silicon disulfide (SiS2) (space group P21/c) | r²SCAN+rVV10 | hydrogenic donor ionization energy ED 280.5 meV | donor Bohr radius 4.6 angstrom | static dielectric constant for point-charge screening 5.6
BaSrAlTaO6 (space group F-43m) | r2SCAN | hydrogenic donor ionization energy ED 55.6 meV | donor Bohr radius 5.18 angstrom | static dielectric constant for point-charge screening 24.1
ordered Mg0.4Hg0.2Zn0.4Se (space group I-4m2) | r²SCAN+rVV10 | hydrogenic donor ionization energy ED 20.7 meV | donor Bohr radius 33.4 angstrom | static dielectric constant for point-charge screening 10.5
CaPbTe2 (space group R-3m) | r²SCAN+rVV10 | hydrogenic donor ionization energy ED 6.1 meV | donor Bohr radius 42.0 angstrom | static dielectric constant for point-charge screening 27.5
AgHg2GaS4 (space group Pmn21) | r²SCAN+rVV10 | hydrogenic donor ionization energy ED 6.0 meV | donor Bohr radius 80.6 angstrom | static dielectric constant for point-charge screening 14.9
CsCu3S2 (space group C2/m) | r2SCAN | hydrogenic donor ionization energy ED 22.6 meV | donor Bohr radius 21.5 angstrom | static dielectric constant for point-charge screening 15.3
Cd3O2(SO4) (space group P-1) | r2SCAN | hydrogenic donor ionization energy ED 70.0 meV | donor Bohr radius 10.8 angstrom | static dielectric constant for point-charge screening 9.9
orthorhombic lithium indium selenide | r²SCAN+rVV10 | hydrogenic donor ionization energy ED 58.5 meV | donor Bohr radius 15.3 angstrom | static dielectric constant for point-charge screening 8.1
LiInS2 (space group Pna21) | r2SCAN | hydrogenic donor ionization energy ED 93.5 meV | donor Bohr radius 10.3 angstrom | static dielectric constant for point-charge screening 7.5
chalcopyrite CdGeP2 (space group I-42d) | r2SCAN | hydrogenic donor ionization energy ED 8.2 meV | donor Bohr radius 66.5 angstrom | static dielectric constant for point-charge screening 13.2
lanthanum stannate pyrochlore | r2SCAN | hydrogenic donor ionization energy ED 23.11 meV | donor Bohr radius 18.5 angstrom | static dielectric constant for point-charge screening 16.7
ZnHfN2 (space group Pna21) | r2SCAN | hydrogenic donor ionization energy ED 56.5 meV | donor Bohr radius 10.9 angstrom | static dielectric constant for point-charge screening 11.6